First-principles data

cubic ReSeTe (space group F-43m)
functional: r2SCAN+rVV10
V/N: 22.3 A^3/atom

rhombohedral Ag3Ni3Sn2 (space group R-3m)
functional: MACE-MPA-0 (machine-learned potential)
V/N: 16.6 A^3/atom

trigonal CdCo2F6 (space group P-31m)
functional: PBEsol
V/N: 12.6 A^3/atom

rhombohedral FeO2Pt (space group R-3m)
functional: PBEsol
remark: doubtful
V/N: 10.1 A^3/atom

monoclinic Cu2HfS2Se (space group C2/m)
functional: SevenNet-0 (machine-learned potential)
V/N: 20.4 A^3/atom

tetragonal Co3Ni (space group I4/mmm)
functional: SevenNet-l3i5 (machine-learned potential)
V/N: 10.9 A^3/atom

orthorhombic ordered Cs1.5Rb0.5NiBi2 (space group Amm2)
functional: PET-OMat-S+D3(BJ) (machine-learned potential)
V/N: 37.2 A^3/atom

CsK2CdF5 (space group Immm)
functional: SevenNet-l3i5 (machine-learned potential)
V/N: 20.6 A^3/atom